Simulation summary

Within rev-vdW-DF2, SiHCl<sub>2</sub>* on Si-terminated C54-TiSi<sub>2</sub>(111) is found to have a shortest adsorbate-to-substrate Si–Ti bond distance of 2.63 Å, a maximum Cl-Si bond length within the adsorbate of 2.14 Å and a silicon–hydrogen bond length in the adsorbate of 1.50 Å.